formula, symmetry, case, method, remark, result
amorphous InGaZnO4, -, "In atom (neighbours O at 2.02, 2.10, 2.11 and 2.12 Å; nearest metal Ga at 3.15 Å; 2.68 Å from the defect) at interstitial H (charge 0; as H on metal; nearest metals Zn at 1.7 Å, In at 2.1 Å, In at 2.7 Å, In at 3.1 Å and Ga at 3.3 Å)", HSE06 on r2SCAN geometries, a learned potential made the glass; the structure isn't a minimum in HSE06; this form is never the stable one in HSE06, net s spin on the atom (in its PAW sphere) -0.003 electrons; net p spin on the atom (in its PAW sphere) -0.004 electrons; net d spin on the atom (in its PAW sphere) -0.001 electrons
polar Pca2₁ phase of Hf0.5Zr0.5O2 with 6.25 cat.% Y and compensating vacancies on 1.56% of O sites, -, "ε_xx = ε_yy = -1% referred to the polar phase's (001) plane, this phase's own lowest-energy orientation, one SQS realization, Hf15Zr15Y2O63", DFT-PBEsol, not checked against measurements, energy relative to the polar Pca21 film 0.0 meV per formula unit
polar Pca2₁ phase of HfO2 with 3.12 cat.% Sr and compensating vacancies on 1.56% of O sites, -, "(111) film, -1% epitaxial strain, one Hf31SrO63 SQS supercell", r2SCAN+rVV10, -, effective coordination number of Sr 6.3; mean bond length of Sr 2.427 Å; effective coordination number of Hf 6.7; mean bond length of Hf 2.122 Å; effective coordination number of O 3.4; mean bond length of O 2.123 Å
cubic MgAg2In, "Fm-3m, no. 225", r2SCAN-optimized geometry, DFT (r2SCAN), the lattice has imaginary phonons at 295 K in one or more functionals, product ρλ of resistivity and mean free path (constant mean free path) 12.1 ×10⁻¹⁶ Ω m²
"α-AlF3, (11-20) surface", -, "reaction Al(CH3)3* → Al vacancy + Al(CH3)3(g) at a top Al atom (originally bonded to 5 F), in-plane supercell area: 1.39 nm2", ωB97M-V//r2SCAN+rVV10, not checked against measurements; a state may be metastable; includes a rearrangement of the surface, desorption energy of the etch product 2.12 eV
the reaction NiCp(NO)* → Ni(NO)* + (Cp)* on Si-terminated NiSi2(111), -, -, optB88-vdW//rev-vdW-DF2, this method puts whole depositions too far uphill, reaction energy (each species adsorbed separately) 0.14 eV
diamond cubic Si, "Fd-3m, no. 227", "substitutional copper impurity (CuSi), charge 0, spin 1/2, about Cs symmetry, nucleus: Si with 4 Si at 2.34 to 2.36 Å, 2.34 Å from the atom with the most spin, mean of 2 alike", PBEsol on HSE06 geometries, not the lowest state that a search found; not HSE06's ground state; a mean over unlike nuclei or directions; may be spin-contaminated; sensitive to the k-mesh; the isotropic part lacks core polarization, isotropic ²⁹Si hyperfine coupling a -9.02 MHz; axial ²⁹Si hyperfine coupling b (A∥ = a + 2b) -3.81 MHz
α-cristobalite SiO2(101) surface with 2.4 OSi(CH3)3 and 2.4 OH groups per nm², -, "N atom (in C2H6N; bonded to 2 C, and to C of the surface) of reacted Sn(NMe2)4 (split into C4H12N2Sn (with no bond to the surface), C2H6N (on Si) and C3H9N (with CH3 from the slab, with no bond to the surface)), at a coverage of 0.61/nm²", r2SCAN ΔSCF on r2SCAN+rVV10 geometries, not checked against measurements; one of several forms of this termination; other products may be lower, core-level N 1s binding-energy shift (relative to N bonded to 2 C and Sn in gaseous Sn(NMe2)4) 1.08 eV; initial-state part of the N 1s shift (relative to N bonded to 2 C and Sn in gaseous Sn(NMe2)4) 1.19 eV; final-state (screening) part of the N 1s shift (relative to N bonded to 2 C and Sn in gaseous Sn(NMe2)4) -0.11 eV